With r2SCAN+rVV10, we obtain for boron-doped wurtzite AlN (4.17% of cation sites) ((0001) film, +3% biaxial strain, Al$_{46}$B$_2$N$_{48}$ SQS cell, homogeneous polarization switching via the h-BN-like structure) (remark: this method missed its lab check; real films switch at far lower fields) a forward intrinsic coercive field (maximum-slope estimate from the switching path) of 25.8 MV/cm and a theoretical intrinsic coercivity from the steepest slope of the polarization-reversal path, backward of 25.9 MV/cm.
With LDA, we obtain for polar orthorhombic (space group No. 29) HfO$_2$ with Zr on 25% of cation sites, the dopants arranged to fill adjacent cation planes normal to c in turn (zero stress, Hf$_{24}$Zr$_8$O$_{64}$ supercell, homogeneous polarization switching via the tetragonal phase) (remark: the same calculation in r2SCAN+rVV10 missed its lab check; real films switch at far lower fields) a forward intrinsic coercive field (maximum-slope estimate from the switching path) of 17.0 MV/cm and a theoretical intrinsic coercivity from the steepest slope of the polarization-reversal path, backward of 17.0 MV/cm.
With PBEsol, we obtain for polar orthorhombic ZrO$_2$ (space group 29) with cation-site Sr at 3.12% and compensating O vacancies on 1.56% of the O sublattice (film orientation (001), biaxial strain -1%, one Zr$_{31}$SrO$_{63}$ SQS, switching path: uniform, via Pbcm, oxygen through the cation planes) (remark: the same calculation in r2SCAN+rVV10 missed its lab check; real films switch at far lower fields) a forward intrinsic coercive field (maximum-slope estimate from the switching path) of 15.5 MV/cm and a theoretical intrinsic coercivity from the steepest slope of the polarization-reversal path, backward of 15.5 MV/cm.
With r2SCAN+rVV10, we obtain for polar orthorhombic HfO$_2$ (space group 29) with cation-site Y at 6.25% and compensating O vacancies on 1.56% of the O sublattice (zero stress, single Hf$_{30}$Y$_2$O$_{63}$ SQS cell, homogeneous polarization switching with polar and spacer layers interchanged) (remark: this method missed its lab check; another path to the same state is lower; real films switch at far lower fields) a forward intrinsic coercive field (maximum-slope estimate from the switching path) of 17.4 MV/cm and a theoretical intrinsic coercivity from the steepest slope of the polarization-reversal path, backward of 14.9 MV/cm.
With r2SCAN+rVV10, we obtain for polar orthorhombic (Pca21) ZrO2 with Sn on 3.12% of the cation sites and uncompensated vacancies on 1.56% of the O sites (stress-free, one quasi-random Zr31SnO63 cell, uniform polarization reversal with oxygen crossing the cation planes, through Pbcm) (remark: this method missed its lab check; real films switch at far lower fields) a forward intrinsic coercive field (maximum-slope estimate from the switching path) of 12.6 MV/cm and a theoretical intrinsic coercivity from the steepest slope of the polarization-reversal path, backward of 12.5 MV/cm.
Calculations on wurtzite Al0.67Sc0.33N with Lu on 2.08% of the cation sites (stress-free, one quasi-random Al31Sc16LuN48 cell, uniform polarization reversal through the layered hexagonal structure) with PBEsol (remark: the same calculation in r2SCAN+rVV10 missed its lab check; real films switch at far lower fields) yield a forward intrinsic coercive field (maximum-slope estimate from the switching path) of 8.6 MV/cm and a theoretical intrinsic coercivity from the steepest slope of the polarization-reversal path, backward of 8.9 MV/cm.
Calculations on orthorhombic Pca2_1 ZrO$_2$ with Gd and Ce on 6.25% and 3.12% of the cation sites and compensating V_O on 1.56% of the O sites (zero external stress, single Zr$_{29}$Gd$_2$CeO$_{63}$ SQS cell, concerted ferroelectric switching via tetragonal geometry) with r²SCAN (remark: the same calculation in r2SCAN+rVV10 missed its lab check; real films switch at far lower fields) yield a forward intrinsic coercive field (maximum-slope estimate from the switching path) of 7.0 MV/cm and a theoretical intrinsic coercivity from the steepest slope of the polarization-reversal path, backward of 3.5 MV/cm.
Calculations on polar orthorhombic (Pca21) Hf0.5Zr0.5O2 with Ca on 3.12% of the cation sites and compensating vacancies on 1.56% of the O sites ((111) film at -1% biaxial strain, one quasi-random Zr16Hf15CaO63 cell, uniform polarization reversal through the tetragonal structure) with r²SCAN (remark: the same calculation in r2SCAN+rVV10 missed its lab check; real films switch at far lower fields) yield a forward intrinsic coercive field (maximum-slope estimate from the switching path) of 12.1 MV/cm and a theoretical intrinsic coercivity from the steepest slope of the polarization-reversal path, backward of 11.5 MV/cm.
Calculations on polar orthorhombic HfO$_2$ (space group 29) with cation-site In at 18.8% and compensating O vacancies on 4.69% of the O sublattice (no applied stress, one quasirandom Hf$_{26}$In$_6$O$_{61}$ supercell, single-domain homogeneous reversal, Pbcm-mediated, O crossing from one side of the cation planes to the other) with PBEsol (remark: the same calculation in r2SCAN+rVV10 missed its lab check; real films switch at far lower fields) yield a forward intrinsic coercive field (maximum-slope estimate from the switching path) of 25.2 MV/cm and a theoretical intrinsic coercivity from the steepest slope of the polarization-reversal path, backward of 18.7 MV/cm.
Calculations on polar orthorhombic Hf$_{0.5}$Zr$_{0.5}$O$_2$ (space group 29) with cation-site Mg at 3.12% and compensating O vacancies on 1.56% of the O sublattice ((001) film, -1% biaxial strain, Zr$_{16}$Hf$_{15}$MgO$_{63}$ SQS cell, homogeneous polarization switching with polar and spacer layers interchanged) with PBEsol (remark: the same calculation in r2SCAN+rVV10 missed its lab check; real films switch at far lower fields) yield a forward intrinsic coercive field (maximum-slope estimate from the switching path) of 11.2 MV/cm and a theoretical intrinsic coercivity from the steepest slope of the polarization-reversal path, backward of 9.7 MV/cm.
Calculations on wurtzite ZnO with Ca on 25% of the cation sites (stress-free, one quasi-random Zn36Ca12O48 cell, uniform polarization reversal through the layered hexagonal structure) with r²SCAN (remark: the same calculation in r2SCAN+rVV10 missed its lab check; real films switch at far lower fields) yield a forward intrinsic coercive field (maximum-slope estimate from the switching path) of 13.2 MV/cm and a theoretical intrinsic coercivity from the steepest slope of the polarization-reversal path, backward of 11.7 MV/cm.
With r²SCAN, we obtain for polar orthorhombic (Pca21) ZrO$_2$ with Ti on 6.25% of the cation sites ((111) film, -3% biaxial strain, Zr$_{30}$Ti$_2$O$_{64}$ SQS cell, homogeneous polarization switching with polar and spacer layers interchanged) (remark: the same calculation in r2SCAN+rVV10 missed its lab check; real films switch at far lower fields) a forward intrinsic coercive field (maximum-slope estimate from the switching path) of 9.7 MV/cm and a theoretical intrinsic coercivity from the steepest slope of the polarization-reversal path, backward of 9.8 MV/cm.
Calculations on orthorhombic Pca2_1 HfO$_2$ with Al and Sc on 3.12% and 3.12% of the cation sites and compensating V_O on 1.56% of the O sites (zero stress, single Hf$_{30}$AlScO$_{63}$ SQS cell, homogeneous polarization switching with polar and spacer layers interchanged) with r2SCAN+rVV10 (remark: this method missed its lab check; another path to the same state is lower; real films switch at far lower fields) yield a forward intrinsic coercive field (maximum-slope estimate from the switching path) of 16.5 MV/cm and a theoretical intrinsic coercivity from the steepest slope of the polarization-reversal path, backward of 13.6 MV/cm.
Calculations on polar orthorhombic Hf$_{0.5}$Zr$_{0.5}$O$_2$ (space group 29) with cation-site Sb at 12.5% and compensating O vacancies on 3.12% of the O sublattice (zero external stress, single Hf$_{14}$Zr$_{14}$Sb$_4$O$_{62}$ SQS cell, concerted ferroelectric switching via tetragonal geometry) with PBEsol (remark: the same calculation in r2SCAN+rVV10 missed its lab check; real films switch at far lower fields) yield a forward intrinsic coercive field (maximum-slope estimate from the switching path) of 15.0 MV/cm and a theoretical intrinsic coercivity from the steepest slope of the polarization-reversal path, backward of 8.6 MV/cm.
Calculations on ZrO$_2$ (Pca2₁) ((111)-oriented layer strained biaxially by -2%, whole-crystal polarization flip in which oxygen goes through the planes of metal atoms, by way of Pbcm) with r2SCAN+rVV10 (remark: this method missed its lab check; real films switch at far lower fields) yield a forward intrinsic coercive field (maximum-slope estimate from the switching path) of 12.6 MV/cm and a theoretical intrinsic coercivity from the steepest slope of the polarization-reversal path, backward of 12.6 MV/cm.
Calculations on scandium-doped wurtzite AlN (41.7% of cation sites) ((0001) film, 0% biaxial strain, Al$_{28}$Sc$_{20}$N$_{48}$ SQS cell, homogeneous polarization switching via the h-BN-like structure) with r2SCAN+rVV10 (remark: this method missed its lab check; real films switch at far lower fields) yield a forward intrinsic coercive field (maximum-slope estimate from the switching path) of 17.6 MV/cm and a theoretical intrinsic coercivity from the steepest slope of the polarization-reversal path, backward of 17.8 MV/cm.
With r²SCAN, we obtain for polar orthorhombic (Pca21) Hf0.5Zr0.5O2 with Gd on 6.25% of the cation sites and compensating vacancies on 1.56% of the O sites ((001) film at -2% biaxial strain, one quasi-random Hf15Zr15Gd2O63 cell, uniform polarization reversal through the tetragonal structure) (remark: the same calculation in r2SCAN+rVV10 missed its lab check; real films switch at far lower fields) a forward intrinsic coercive field (maximum-slope estimate from the switching path) of 10.8 MV/cm and a theoretical intrinsic coercivity from the steepest slope of the polarization-reversal path, backward of 6.5 MV/cm.
Calculations on polar orthorhombic (Pca21) Hf0.5Zr0.5O2 with Ce on 6.25% of the cation sites ((111) film at +3% biaxial strain, one quasi-random Hf15Zr15Ce2O64 cell, uniform polarization reversal with oxygen crossing the cation planes, through Pbcm) with LDA (remark: the same calculation in r2SCAN+rVV10 missed its lab check; real films switch at far lower fields) yield a forward intrinsic coercive field (maximum-slope estimate from the switching path) of 17.2 MV/cm and a theoretical intrinsic coercivity from the steepest slope of the polarization-reversal path, backward of 17.7 MV/cm.
With r²SCAN, we obtain for wurtzite GaN with In on 16.7% of the cation sites (stress-free, one quasi-random Ga40In8N48 cell, uniform polarization reversal through the layered hexagonal structure) (remark: the same calculation in r2SCAN+rVV10 missed its lab check; real films switch at far lower fields) a forward intrinsic coercive field (maximum-slope estimate from the switching path) of 36.7 MV/cm and a theoretical intrinsic coercivity from the steepest slope of the polarization-reversal path, backward of 36.6 MV/cm.
Calculations on strontium-substituted ZrO$_2$ in the ferroelectric o-phase (Pca21) with a cation doping level of 6.25%, a compensating vacancy concentration of 3.12% of O sites and sequential dopant filling of adjacent (001) cation layers (shift-across path via Pbcm (O crosses the cation planes), homogeneous reversal, Zr$_{30}$Sr$_2$O$_{62}$ cell, zero stress) with r²SCAN (remark: the same calculation in r2SCAN+rVV10 missed its lab check; real films switch at far lower fields) yield a forward intrinsic coercive field (maximum-slope estimate from the switching path) of 16.0 MV/cm and a theoretical intrinsic coercivity from the steepest slope of the polarization-reversal path, backward of 16.1 MV/cm.
Calculations on wurtzite-structure GaN containing 33.3 at.% magnesium and 16.7 at.% niobium relative to total cations (fully relaxed, one Ga$_{24}$Mg$_{16}$Nb$_8$N$_{48}$ SQS, uniform switching through the layered hexagonal (P6_3/mmc) structure) with r2SCAN+rVV10 (remark: this method missed its lab check; real films switch at far lower fields) yield a forward intrinsic coercive field (maximum-slope estimate from the switching path) of 12.6 MV/cm and a theoretical intrinsic coercivity from the steepest slope of the polarization-reversal path, backward of 15.0 MV/cm.
With r²SCAN, we obtain for polar orthorhombic ZrO$_2$ (space group 29) with cation-site Ca at 3.12% and compensating O vacancies on 1.56% of the O sublattice (film orientation (111), biaxial strain +2%, one Zr$_{31}$CaO$_{63}$ SQS, switching path: uniform, via Pbcm, oxygen through the cation planes) (remark: the same calculation in r2SCAN+rVV10 missed its lab check; real films switch at far lower fields) a forward intrinsic coercive field (maximum-slope estimate from the switching path) of 15.9 MV/cm and a theoretical intrinsic coercivity from the steepest slope of the polarization-reversal path, backward of 15.3 MV/cm.
Calculations on polar orthorhombic (Pca21) ZrO$_2$ with Ce on 6.25% of the cation sites ((111) film, -2% biaxial strain, Zr$_{30}$Ce$_2$O$_{64}$ SQS cell, homogeneous polarization switching via the tetragonal phase) with r2SCAN+rVV10 (remark: this method missed its lab check; real films switch at far lower fields) yield a forward intrinsic coercive field (maximum-slope estimate from the switching path) of 7.8 MV/cm and a theoretical intrinsic coercivity from the steepest slope of the polarization-reversal path, backward of 7.1 MV/cm.
With r2SCAN+rVV10, we obtain for lutetium-doped wurtzite Al$_{0.83}$Sc$_{0.17}$N (4.17% of cation sites) (fully relaxed, one Al$_{38}$Sc$_8$Lu$_2$N$_{48}$ SQS, uniform switching through the layered hexagonal (P6_3/mmc) structure) (remark: this method missed its lab check; real films switch at far lower fields) a forward intrinsic coercive field (maximum-slope estimate from the switching path) of 20.8 MV/cm and a theoretical intrinsic coercivity from the steepest slope of the polarization-reversal path, backward of 20.7 MV/cm.